Simulation summary

Calculations on a (11$\bar{2}$0)-oriented surface of RbEuS$_2$ (R$\bar{3}$m) (6.2 Å film) with HISS yield a magnetization M of 1.50 μB/atom.
With GGA-PBEsol, we obtain for a (101)-oriented surface of CoNi$_4$Cu (P4/mmm) (7.2 Å film) a magnetization M of 0.70 μB/atom.
Calculations on a (110)-oriented surface of ZrNbMn$_2$ (Fm$\bar{3}$m) (4.4 Å film) with r²SCAN yield a magnetization M of 0.98 μB/atom.
Calculations on a (010)-oriented surface of Fe$_2$Nb$_2$O$_7$ (C2/m) (12.1 Å film) with GGA-PBEsol yield a magnetization M of 0.73 μB/atom.
With GGA-PBEsol, we obtain for a (100)-oriented surface of Mn$_5$Al (Cmmm) (5.8 Å film) (remark: doubtful) a magnetization M of 0.41 μB/atom.
With r²SCAN, we obtain for a (110)-oriented surface of FeCo$_4$ (I4/m) (8.8 Å film) a magnetization M of 2.11 μB/atom.
Calculations on Mg4Mn3CdS4Te4 (Cm) with HSE06 yield a magnetization M of 0.94 μB/atom.
Calculations on a (10$\bar{1}$0)-oriented surface of W$_2$Co$_3$Ni$_3$ (R32) (3.9 Å film) with r2SCAN+rVV10 yield a magnetization M of 0.55 μB/atom.
With r²SCAN, we obtain for a (100)-oriented surface of Fe$_2$PdNi$_2$ (P4/mbm) (13.5 Å film) a magnetization M of 1.60 μB/atom.
With PBEsol+U, we obtain for a (11-20) film of La2PdCuO6 (about 8 Å thick) a magnetization M of 0.05 μB/atom.
With r2SCAN+rVV10, we obtain for a (001)-oriented surface of MnNi$_2$ (I4$_1$/amd) (10.8 Å film) a magnetization M of 1.71 μB/atom.
Calculations on Sc2Mn3Cd4 (Fmmm) with HSE06 yield a magnetization M of 1.34 μB/atom.
With HSE06, we obtain for CrMnSe$_4$ (P2/m) a magnetization M of 0.88 μB/atom.
With HSE06, we obtain for Ru$_2$Co$_3$Ni$_2$ (Cm) a magnetization M of 1.52 μB/atom.
Calculations on Mn$_2$IrRh$_2$PtAlGa (I2$_1$2$_1$2$_1$) with WC yield a magnetization M of 1.10 μB/atom.
Calculations on a (010) thin film of SrNiF$_4$ (about 7 Å thick (on the ordered crystal's own axes), with Br for the outermost F) with vdW-DF-cx yield a magnetization M of 0.33 μB/atom.